Calculated properties

At the a collision-limit estimate on ωB97M(2)//PBE0-D3(BJ) level, the gas-phase reaction BHMe2 → BHMe + Me (remark: not checked against measurements) shows a log10 of an upper bound on the high-pressure rate constant in s⁻¹ (200 °C) of -30.5, a log10 of an upper bound on the high-pressure rate constant in s⁻¹ (300 °C) of -22.0 and a log10 of an upper bound on the high-pressure rate constant in s⁻¹ (400 °C) of -16.0. At the ωB97X-D3(BJ) level, the MoBr4 + SiH2Cl2 → MoBr3Cl + SiH2BrCl ligand-exchange transition state in the gas phase (on the S = 1 surface) shows a magnitude of the imaginary frequency of 130 cm-1, a total Hirshfeld charge on the first reactant's atoms of 0.07 e and a net spin population on the first reactant's atoms of 1.93. According to optB88-vdW//PBE0-D3(BJ), the gas-phase reaction Al(CH3CH(CH2)CH3)2F → Al(CH3CH(CH2)CH3)(CH3)F + CH3CHCH2 (remark: not checked against measurements) has a reaction enthalpy at 298 K of 70.5 kJ/mol. According to LC-ωPBE-D3(BJ)/SMD//B3LYP-D4 with no outer waters, [Fe(NH3)2(H2O)4]³⁺(aq) + NH3(aq) ⇌ [Fe(NH3)3(H2O)3]³⁺(aq) + H2O (remark: the same calculation in ωB97M-V/SMD missed its lab check; the method's mean absolute error on like measurements is 8.8 log units) has a log10 of the binding constant at 25 °C of 7.3. According to transition-state theory on HSE06-D3(BJ)//r2SCAN+rVV10, tetrakis(dimethylamido)hafnium adsorbed on a full inhibitor layer of butanal (bound by butanal + H* → C4H9O*; 3.0 per nm²), less one molecule per cell, on hydroxylated monoclinic ZrO2(-111), with 4.5 bridging OH per nm² (1.33 nm² cell) (remark: not checked against measurements; with estimated vibrations) has a Arrhenius activation energy of molecular desorption (250 °C) of 2.13 eV, a log10 of the rate constant of molecular desorption in s⁻¹ (150 °C) of -0.3, a log10 of the rate constant of molecular desorption in s⁻¹ (250 °C) of 4.6 and a log10 of the rate constant of molecular desorption in s⁻¹ (350 °C) of 7.9. According to HSE06, a B substitutional paired with a Co interstitial in elemental silicon (charge 0, spin 1, about C3v symmetry, nucleus: Si with 4 Si at 2.35 to 2.37 Å, 4.63 Å from the atom with the most spin, mean of 3 alike) (remark: the isotropic part lacks core polarization) has a principal ²⁹Si hyperfine value (smallest in size) of -4.42 MHz, a principal ²⁹Si hyperfine value (middle in size) of -4.60 MHz and a principal ²⁹Si hyperfine value (largest in size) of -6.52 MHz. At the r2SCAN-D4//ωB97X-D3(BJ) level, gaseous TiF4(OMe2) (name: (dimethyl ether)tetrafluorotitanium) (remark: not checked against measurements) shows a vertical ionization energy of 11.04 eV, an adiabatic ionization energy (the cation is in loosely held pieces) of 9.89 eV, a vertical electron affinity of 0.30 eV, an adiabatic electron affinity of 0.74 eV and an anion vertical detachment energy of 1.59 eV. At the RPBE on r2SCAN geometries level, a Ru-on-W substitution in tungsten silicide (space group I4/mmm) (Δμi ≤ 0 and vacancy E_f ≥ 0 as the only bounds on the rich limits, no limits from other compounds) (remark: not checked against measurements; may not be converged with the cell's size) shows a solution energy (W-rich, Ru from bulk Ru) of 0.37 eV and a solution energy (Si-rich, Ru from bulk Ru) of -0.54 eV.